{"compound": "Ac2PbSb4", "space_group": "P-4m2", "method": "r2SCAN+rVV10", "total magnetic moment per atom [μ_B/atom]": 0.00}